| compound | system | functional | remark | result |
|---|---|---|---|---|
| O_i near the a-HfO₂/a-SiO₂ interface | depth 1.0 Å in a-HfO₂ from interface 2, q = +2: 2 Hf and 1 O neighbours, q = -2: 2 Hf and 1 Si neighbours | HSE06 | one site in one model | net magnetic moment (spin only) in charge state +1 1 μ_B; nearest-neighbour distance of the O atom (O–O), q = +1 1.444 angstrom; q_IAO(O), charge state +1 -0.41 e; Hirshfeld spin on the main spin-bearing atom, O, q = +1 0.56 μ_B |
| gaseous Ti(OMe)4(OH2) | name: aquatetramethoxotitanium | binary-encounter-Bethe (BEB) theory on G0W0 levels//ωB97X-D3(BJ) | not checked against measurements | 10 eV total electron ionisation (EI) cross-section 0.0199 Å²; 12 eV total electron ionisation (EI) cross-section 0.997 Å²; 15 eV total electron ionisation (EI) cross-section 3.12 Å²; 20 eV total electron ionisation (EI) cross-section 8.61 Å²; 30 eV total electron ionisation (EI) cross-section 16.7 Å²; 50 eV total electron ionisation (EI) cross-section 24.1 Å² |
| interstitial O near the interface of Hf₀.₅Zr₀.₅O₂/SiO₂ on Si(001) | 0.9 Å into the amorphous SiO2 from interface 1, the upper (001) face of Si against SiO2, bonded to 2 Si at charge +1, bonded to 2 Si at charge -2, Fermi level at the VBM of Si, against O2 molecules | HISS | one site in one model; the defect moves or rebonds away from this site; not converged with the cell's size; its depth differs with its charge; not checked against measurements | formation energy (q = -2) -1.57 eV |
| 3C-gallium phosphide | Nb dopant on a Ga site, total spin moment of 1 μB in the +1 charge state and 2 μB in the 0 charge state | HISS + one-dimensional multiphonon theory with HSE06 coupling | from an extrapolated curve; other routes probably dominate; such values missed their lab check badly, and real capture can be far faster | σp (direct multiphonon, 300 K, q = 0) 3.5e-21 cm² |
| reaction Ni(dmap)2* → Ni(dmap)* + dmap* on Al/Ni-terminated NiAl(110) precovered with 4.9 C2H5 per nm² | 1.64 nm² cell, dmap: 1-dimethylamino-2-propoxide | RPBE//rev-vdW-DF2 | the layer rearranges into a higher form than its reference, and a lower one may exist; any barrier to entering the layer is left out; the saddle is mainly another motion than the bond's breaking; DFT didn't follow the whole path | apparent activation barrier, referenced to the gas-phase reactant 2.73 eV |
| amorphous In-Ga-Zn oxide (In:Ga:Zn = 1:4:1) | O atom (bonded to 2 Ga and 1 Zn; 3.84 Å from the defect) at an O vacancy holding one H (charge +1; as H on metal; the missing O was bonded to 1 In and 2 Ga; nearest metals Ga at 1.8 Å, Ga at 1.9 Å, In at 2.4 Å, Ga at 3.2 Å and Ga at 3.5 Å) | HSE06 on r2SCAN geometries | such values missed their lab check; a learned potential made the glass | electric quadrupole coupling constant C_Q of the O-17 nucleus 5.28 MHz |
| reaction Rh(CH2CHCHCH2)(Cp)* → Rh(cyclo[CCHCHCHCH])(CH2CHCHCH2)* + H* on Rh(211) precovered with 11.2 H per nm² | periodic surface cell of 1.78 square nanometres | rev-vdW-DF2 | this method missed its lab check on clean surfaces' barriers | Ea from the adsorbed reactant 0.52 eV; apparent activation barrier, referenced to the gas-phase reactant -2.32 eV |
| grain-boundary diffusion of Ru along the Σ11 (113)[1-10] symmetric tilt boundary of fcc Ir | - | RPBE | the same calculation in r2SCAN missed its lab check; not relaxed in its magnetic state | activation energy difference relative to bulk diffusion, along the easiest direction -1.70 eV; difference between grain-boundary and bulk activation energies plus segregation energy (lowest-barrier direction) -1.70 eV |